crystal & symmetry & method & calculated electronic band gap [eV] & observed \\
\hline
orthorhombic Ag2CuPS4 & Pmn2_1, No. 31 & DD-r2SCANH with spin-orbit coupling & 2.37 & - \\
monoclinic Cs3FeO3 & C2/m, No. 12 & r2SCAN+rVV10 & 2.18 & - \\
orthorhombic Rb2LiSb & Cmcm, No. 63 & HSE06 & 1.38 & - \\
tetragonal CaMgRhH5 & P4_2mc, No. 105 & r2SCAN & 0.89 & - \\
orthorhombic La2SeS2 & Pnma, No. 62 & HSE06 & 1.41 & - \\
rock-salt MgS & Fm-3m & DD-RSH-CAM & 4.48 & - \\
Hf2O(PO4)2 & C2/m & r2SCAN & 5.54 & - \\
orthorhombic TlTe2 & Pmmm, No. 47 & HSE06 & 0.00 & - \\
trigonal Na2PdTe & P-3m1, No. 164 & G0W0 with spin-orbit coupling & 0.81 & - \\
orthorhombic SrLaScO4 & Cmc2_1, No. 36 & r2SCAN+U & 4.23 & - \\
orthorhombic Zr3MnN & Cmcm, No. 63 & HSE06 & 0.00 & - \\
cubic BeV4O8 & F-43m, No. 216 & r2SCAN+U & 0.38 & - \\
tetragonal Na3CaCoFe3O8 & P-4, No. 81 & r2SCAN & 1.00 & - \\
hexagonal elemental manganese & P6/mmm, No. 191 & PBE & 0.00 & Mn (phase not stated): band gap = 0 eV (a metal, no gap) \\
monoclinic boron orthophosphate & P2/c, No. 13 & r2SCAN & 8.02 & - \\
tetragonal BaLaSbO & P4/nmm, No. 129 & HSE06 & 0.00 & - \\